WC gives a (10-10)-oriented Ni2Ge3 surface in P-3m1 (film thickness 7.0 Å) (remark: doubtful: it includes the strain energy of another functional's geometry) a γ_surf of 1.28 J/m².

LAK predicts that a (010)-oriented Ge3SSeTe surface in Cm (film thickness 8.0 Å) has an ionisation energy of 5.10 eV.

r2SCAN+D3(BJ) gives a neutral Hf vacancy in HfPtSe2Te2 in P3m1 (24-atom cell, from the pure elements) a defect formation energy of 5.19 eV.

PBE gives the neutral Ag_Cu defect (site 6 of 6) in Sn4Cu8Ag3Au in Cm (32-atom supercell, referenced to the pure elements) a defect formation energy of 0.13 eV.